{"compound": "ScInO3", "space_group": "R3", "system": "neutral O vacancy (site 1 of 2), 40-atom cell, from the pure elements", "method": "rMS-RPBEl", "remark": "doubtful: it includes the strain energy of another functional's geometry", "E_form [eV]": 4.69}
{"compound": "IrBiO4", "space_group": "P-1", "system": "neutral Ir antisite on the Bi site, 36-atom supercell, referenced to the pure elements", "method": "r2SCAN", "E_form [eV]": 3.03}
{"compound": "Cs₂SrSn₂Se₄", "space_group": "No. 12", "system": "neutral Se monovacancy (V_Se) (3-fold site), 27 atoms per supercell, pure elements as reference", "method": "PET-OMat-S+D3(BJ) (machine-learned potential)", "E_form [eV]": 2.44}
{"compound": "ZnO", "space_group": "No. 160", "system": "neutral Zn monovacancy (V_Zn) (site 2 of 3), 24-atom simulation cell, O-rich chemical potentials", "method": "BEEF-vdW", "remark": "doubtful: it includes the strain energy of another functional's geometry", "E_form [eV]": 2.33}
{"compound": "Cu₅SnAs", "space_group": "No. 123", "system": "neutral Cu monovacancy (V_Cu) (11-fold site), 28 atoms per supercell, pure elements as reference", "method": "HSE06", "remark": "doubtful: it includes the strain energy of another functional's geometry", "E_form [eV]": 0.34}
{"compound": "CsRbCa2Bi2", "space_group": "P4mm", "system": "neutral Bi vacancy (site 1 of 2), 24-atom cell, from the pure elements", "method": "MS0", "remark": "doubtful: it includes the strain energy of another functional's geometry", "E_form [eV]": 3.26}
{"compound": "Ti₂CSb", "space_group": "No. 166", "system": "neutral Ti monovacancy (V_Ti), 28 atoms per supercell, pure elements as reference", "method": "r2SCAN", "E_form [eV]": 2.91}
{"compound": "Sr₂HfTiO₆", "space_group": "No. 12", "system": "neutral F interstitial (Fᵢ), 30 atoms per supercell, pure elements as reference", "method": "SevenNet-0+D3(BJ) (machine-learned potential)", "E_form [eV]": -0.05}